Computed values

| compound | case | theory | remark | result |
|---|---|---|---|---|
| germanium-doped ZrO₂, monoclinic P21/c polymorph, 6.25% cation-site doping | clamped to the polar phase's (001) plane at +3% biaxial strain, in its own lowest orientation, one quasi-random Zr30Ge2O64 cell | r²SCAN+rVV10 | not checked against measurements | εr^S (static, mean) 19.8; static out-of-plane κ at fixed strain, long and twofold axes in the film plane 21.7; ε∞ (mean) 4.82; lowest principal low-frequency permittivity at constant strain, electronic plus ionic 16.9; intermediate principal value of the clamped static dielectric tensor 20.8; maximum principal value of the clamped static dielectric tensor (constant strain) 21.8 |
| titanium-doped HfO₂, monoclinic P21/c polymorph, 6.25% cation-site doping | clamped to the polar phase's (001) plane at -3% biaxial strain, in its own lowest orientation, one quasi-random Hf30Ti2O64 cell | LDA | not checked against measurements | εr^S (static, mean) 17.4; out-of-plane static permittivity at fixed strain, long axis along the film normal and twofold axis in plane 14.7; ε∞ (mean) 5.19; lowest principal low-frequency permittivity at constant strain, electronic plus ionic 14.4; intermediate principal value of the clamped static dielectric tensor 18.3; maximum principal value of the clamped static dielectric tensor (constant strain) 19.5 |
| Hf₀.₅Zr₀.₅O₂, tetragonal, S.G. P42/nmc | stress-free, one quasi-random Hf16Zr16O64 cell | GGA-PBEsol | the same calculation in r2SCAN+rVV10 missed its lab check; functionals disagree widely | εr^S (static, mean) 63.4; lowest principal low-frequency permittivity at constant strain, electronic plus ionic 18.8; intermediate principal value of the clamped static dielectric tensor 84.8; maximum principal value of the clamped static dielectric tensor (constant strain) 86.6 |
| Mg-doped monoclinic HfO₂ (P21/c) with Mg on 6.25% of cation sites and charge-compensating vacancies on 3.12% of O sites | clamped to the polar phase's (001) plane at +2% biaxial strain, in its own lowest orientation, one quasi-random Hf30Mg2O62 cell | r²SCAN+rVV10 | not checked against measurements | εr^S (static, mean) 16.6; static out-of-plane κ at fixed strain, long and twofold axes in the film plane 18.1; ε∞ (mean) 4.44; lowest principal low-frequency permittivity at constant strain, electronic plus ionic 14.5; intermediate principal value of the clamped static dielectric tensor 17.1; maximum principal value of the clamped static dielectric tensor (constant strain) 18.1 |
| Hf₀.₅Zr₀.₅O₂:(Ga,F) in the polar Pca2₁ phase, 6.25% cation-site Ga and 3.12% anion-site F | stress-free, one quasi-random Hf15Zr15Ga2O62F2 cell | r²SCAN+rVV10 | - | εr^S (static, mean) 22.9; low-frequency dielectric constant along [100], the long axis, at constant strain 20.1; static dielectric constant along b at fixed strain 24.2; static dielectric constant along the polar c axis at fixed strain 24.4 |
| Mo-doped m-Hf₀.₅Zr₀.₅O₂ (space group P21/c), 12.5% Mo and 6.25% charge-compensating vacancies on the cation sites | stress-free, one quasi-random Zr14Hf12Mo4O64 cell | r²SCAN+rVV10 | - | εr^S (static, mean) 20.5; lowest principal low-frequency permittivity at constant strain, electronic plus ionic 16.5; intermediate principal value of the clamped static dielectric tensor 22.5; maximum principal value of the clamped static dielectric tensor (constant strain) 22.7 |
| monoclinic (P21/c) HfO2 with Si on 6.25% of the cation sites | clamped to the polar phase's (001) plane at -3% biaxial strain, in its own lowest orientation, one quasi-random Hf30Si2O64 cell | LDA | not checked against measurements | εr^S (static, mean) 17.1; out-of-plane static permittivity at fixed strain, long axis along the film normal and twofold axis in plane 14.6; ε∞ (mean) 4.97; lowest principal low-frequency permittivity at constant strain, electronic plus ionic 14.4; intermediate principal value of the clamped static dielectric tensor 17.9; maximum principal value of the clamped static dielectric tensor (constant strain) 19.0 |
| Pca2₁ HfO₂:N (3.12% anion-site substitution, 1.56% of O sites vacant for charge compensation) | (111) film at -2% biaxial strain, Hf32O61N2 cell | GGA-PBEsol | not checked against measurements | εr^S (static, mean) 21.2; ε⊥ (static, normal to the film plane, fixed strain) 22.6; ε∞ (mean) 5.23; low-frequency dielectric constant along [100], the long axis, at constant strain 19.1; static dielectric constant along b at fixed strain 22.5; static dielectric constant along the polar c axis at fixed strain 22.1 |
| Er-doped monoclinic Hf₀.₅Zr₀.₅O₂ (P21/c) with Er on 6.25% of cation sites and charge-compensating vacancies on 1.56% of O sites | clamped to the polar phase's (001) plane at +2% biaxial strain, in its own lowest orientation, one quasi-random Hf15Zr15Er2O63 cell | r²SCAN+rVV10 | not checked against measurements | εr^S (static, mean) 18.0; static out-of-plane κ at fixed strain, long and twofold axes in the film plane 20.2; ε∞ (mean) 4.63; lowest principal low-frequency permittivity at constant strain, electronic plus ionic 15.6; intermediate principal value of the clamped static dielectric tensor 18.3; maximum principal value of the clamped static dielectric tensor (constant strain) 20.2 |
| substoichiometric polar Pca2_1 HfO₂ with uncompensated oxygen vacancies occupying 3.12% of the O sublattice | (111) film at 0% biaxial strain, Hf32O62 cell | r²SCAN | not checked against measurements | εr^S (static, mean) 21.8; ε⊥ (static, normal to the film plane, fixed strain) 21.8; ε∞ (mean) 5.05; low-frequency dielectric constant along [100], the long axis, at constant strain 19.6; static dielectric constant along b at fixed strain 23.8; static dielectric constant along the polar c axis at fixed strain 22.1 |
| anatase-phase TiO₂ with 1 Mg substituted for Ti and 1 O atom removed in a cell of 8 formula units | lowest arrangement found, stress-free, space group Cm, the ideal anatase cell's axes a ≤ b, single domain at 0 K and fixed strain | GGA-PBEsol | the same calculation in r2SCAN+rVV10 missed its lab check; the anatase cell is probably only metastable; the cell is polar, so this may be a frozen ferroelectric's response | mean static dielectric constant ε0 37.5; total (electronic + ionic) dielectric constant along a 44.4; static κ along the b axis 46.4; c-axis static κ 21.7 |
| rutile cell of 16 TiO₂ formula units with substitution of 1 Y for Ti and 1 F for O | lowest arrangement found, stress-free, space group Cm, the ideal rutile cell's axes a ≤ b, single domain at 0 K and fixed strain | r²SCAN+rVV10 with PBEsol's Born charges and ε∞ | this method missed its lab check; the rutile cell can't hold a distortion that may lower it; a very soft mode makes the permittivity uncertain along one axis; functionals disagree on how polar it is; the cell is polar, so this may be a frozen ferroelectric's response; undoped rutile TiO2 comes out much too soft | mean static dielectric constant ε0 560; total (electronic + ionic) dielectric constant along a 340; static κ along the b axis 340; c-axis static κ 1010 |
| tetragonal (P42/nmc) ZrO2 with Zn on 3.12% of the cation sites and compensating vacancies on 1.56% of the O sites | clamped to the polar phase's (001) plane at 0% biaxial strain, in its own lowest orientation, one quasi-random Zr31ZnO63 cell | GGA-PBEsol | the same calculation in r2SCAN+rVV10 missed its lab check | εr^S (static, mean) 54.0; static permittivity normal to the film at fixed strain, with its fourfold axis in the film's plane 71.9; lowest principal low-frequency permittivity at constant strain, electronic plus ionic 19.9; intermediate principal value of the clamped static dielectric tensor 69.9; maximum principal value of the clamped static dielectric tensor (constant strain) 72.3 |
| tetragonal (P42/nmc) HfO₂:Mg with Mg at a cation-site fraction of 3.12% and compensating V_O at an O-site fraction of 1.56% | clamped to the polar phase's (001) plane at 0% biaxial strain, in its own lowest orientation, one quasi-random Hf31MgO63 cell | LDA | the same calculation in r2SCAN+rVV10 missed its lab check; the tetragonal cell is distorted, and is tetragonal only on average | εr^S (static, mean) 31.6; static permittivity normal to the film at fixed strain, with its fourfold axis in the film's plane 38.8; lowest principal low-frequency permittivity at constant strain, electronic plus ionic 20.2; intermediate principal value of the clamped static dielectric tensor 35.9; maximum principal value of the clamped static dielectric tensor (constant strain) 38.8 |
| silicon-doped Hf₀.₅Zr₀.₅O₂, monoclinic P21/c polymorph, 6.25% cation-site doping | clamped to the polar phase's (001) plane at +3% biaxial strain, in its own lowest orientation, one quasi-random Hf15Zr15Si2O64 cell | GGA-PBEsol | not checked against measurements | εr^S (static, mean) 19.1; static out-of-plane κ at fixed strain, long and twofold axes in the film plane 20.7; ε∞ (mean) 4.99; lowest principal low-frequency permittivity at constant strain, electronic plus ionic 16.7; intermediate principal value of the clamped static dielectric tensor 19.7; maximum principal value of the clamped static dielectric tensor (constant strain) 20.9 |
| tetragonal (P42/nmc) ZrO2 with Zn on 9.38% of the cation sites and compensating vacancies on 4.69% of the O sites | stress-free, one quasi-random Zr29Zn3O61 cell | GGA-PBEsol | the same calculation in r2SCAN+rVV10 missed its lab check; the tetragonal cell is distorted, and is tetragonal only on average | εr^S (static, mean) 29.7; lowest principal low-frequency permittivity at constant strain, electronic plus ionic 26.7; intermediate principal value of the clamped static dielectric tensor 29.3; maximum principal value of the clamped static dielectric tensor (constant strain) 33.0 |
| (001) superlattice composed of the perovskites SrTiO₃ and LaAlO₃ | 3 and 1 cation planes in turn, stress-free, space group P4bm, pseudocubic axes a ≤ b, single domain at 0 K and fixed strain | LDA | the same calculation in r2SCAN+rVV10 missed its lab check; omits the quantum motion that keeps real SrTiO3 non-polar | mean static dielectric constant ε0 85.6; zero-frequency relative permittivity along the layer normal 37.8; total (electronic + ionic) dielectric constant along a 109; static κ along the b axis 109; c-axis static κ 37.8 |
| Y-doped monoclinic ZrO₂ (P21/c) with Y on 12.5% of cation sites and charge-compensating vacancies on 3.12% of O sites | stress-free, one quasi-random Zr28Y4O62 cell | HSE | - | εr^S (static, mean) 19.0; ε∞ (mean) 4.36; lowest principal low-frequency permittivity at constant strain, electronic plus ionic 16.6; intermediate principal value of the clamped static dielectric tensor 19.4; maximum principal value of the clamped static dielectric tensor (constant strain) 21.0 |
| polar orthorhombic (Pca21) Hf0.75Zr0.25O2 with Ba on 3.12% of the cation sites and compensating vacancies on 1.56% of the O sites | stress-free, one quasi-random Hf23Zr8BaO63 cell | r²SCAN | - | εr^S (static, mean) 23.0; low-frequency dielectric constant along [100], the long axis, at constant strain 20.5; static dielectric constant along b at fixed strain 24.2; static dielectric constant along the polar c axis at fixed strain 24.2 |
| charge-compensated Y/Gd co-doped polar orthorhombic Hf₀.₅Zr₀.₅O₂ (Pca2_1) with Y on 6.25% and Gd on 6.25% of cation sites and vacancies on 3.12% of O sites | stress-free, one quasi-random Hf14Zr14Y2Gd2O62 cell | r²SCAN | - | εr^S (static, mean) 24.4; low-frequency dielectric constant along [100], the long axis, at constant strain 20.8; static dielectric constant along b at fixed strain 24.8; static dielectric constant along the polar c axis at fixed strain 27.7 |
| Ca-doped monoclinic ZrO₂ (P21/c) with Ca on 3.12% of cation sites and charge-compensating vacancies on 1.56% of O sites | stress-free, one quasi-random Zr31CaO63 cell | HSE | - | εr^S (static, mean) 19.1; lowest principal low-frequency permittivity at constant strain, electronic plus ionic 16.3; intermediate principal value of the clamped static dielectric tensor 19.9; maximum principal value of the clamped static dielectric tensor (constant strain) 21.2 |
| Ga-doped monoclinic Hf₀.₅Zr₀.₅O₂ (P21/c) with Ga on 12.5% of cation sites and charge-compensating vacancies on 3.12% of O sites | clamped to the polar phase's (001) plane at 0% biaxial strain, in its own lowest orientation, one quasi-random Hf14Zr14Ga4O62 cell | r²SCAN+rVV10 | not checked against measurements | εr^S (static, mean) 18.0; out-of-plane static permittivity at fixed strain, long axis along the film normal and twofold axis in plane 15.8; ε∞ (mean) 4.62; lowest principal low-frequency permittivity at constant strain, electronic plus ionic 15.6; intermediate principal value of the clamped static dielectric tensor 19.1; maximum principal value of the clamped static dielectric tensor (constant strain) 19.4 |
| anatase TiO2 | (001) film clamped to the lattice of SrRuO3, space group P41212, the ideal anatase cell's axes a ≤ b, single domain at 0 K and fixed strain | LDA | the same calculation in r2SCAN+rVV10 missed its lab check | mean static dielectric constant ε0 79.3; out-of-plane static dielectric constant 33.3; total (electronic + ionic) dielectric constant along a 102; static κ along the b axis 102; c-axis static κ 33.3 |
| tetragonal ZrO₂ in P42/nmc with Al at 3.12% and Ga at 3.12% of the cation sites and O vacancies at 1.56% of the O sites for charge neutrality | stress-free, one quasi-random Zr30AlGaO63 cell | LDA | the same calculation in r2SCAN+rVV10 missed its lab check | εr^S (static, mean) 36.4; lowest principal low-frequency permittivity at constant strain, electronic plus ionic 21.4; intermediate principal value of the clamped static dielectric tensor 41.8; maximum principal value of the clamped static dielectric tensor (constant strain) 45.9 |